| Compound | Space group | System | Functional | Result |
|---|---|---|---|---|
| Na5NpO6 | #12 | - | HSE03 | computed largest Eg near the Fermi energy 2.976 eV; computed HOMO-LUMO gap 2.976 eV |
| CrF6K2Li | #225 | - | OFR2 | largest on-site spin moment 2.791 μB |
| La2Pt4GeSi3 | P-4m2 | neutral Si vacancy (5-fold site), 30-atom cell, from the pure elements | GGA-PBEsol | E_f 2.93 eV |
| LaNiAu2 | Cmcm | (010) surface, 14.6 Å film | r²SCAN | average DOS within approximately ±0.2 eV of the Fermi level 0.570 states/eV per atom |
| K3OBr | P4/mbm | - | HSE | average volume per atom 28.4 Å^3/atom |
| AgIn5Y | #123 | Cd(In) (12-fold site), 1/20 substitution | r²SCAN | length of lattice vector a 4.822 Å; lattice constant c 7.362 Å; mean dopant-site bond length (CN = 12) 3.258 Å; relative change in volume per atom -0.551 % |
| Hf5Fe4Cu | P4/mmm | (101) surface, 9.1 Å film | r²SCAN | average DOS within approximately ±0.2 eV of the Fermi level 0.582 states/eV per atom |
| CoGaHfIr | #216 | - | r²SCAN | average DOS within approximately ±0.4 eV of the Fermi level 0.261 states/eV per atom; spin polarization near EF 84.40 %; largest on-site spin moment 1.246 μB |
| CaYSe2F | P4/nmm | (100) surface, 4.0 Å film | HSE | CBM depth below vacuum 3.27 eV |
| Zr8Cu | I4/mmm | (001) surface, 8.4 Å film | r2SCAN+D3(BJ) | average DOS within approximately ±0.2 eV of the Fermi level 0.968 states/eV per atom |
| SrCaZnPAs | Cmc21 | neutral Zn-on-P antisite, 30-atom cell | r²SCAN | M_tot per cell 1 μB |
| Ag2CdSSe3Si (0 1 0) | #8 | slab thickness = 8.2 Å | GGA-PBEsol | surface energy per unit area 0.39 J/m2 |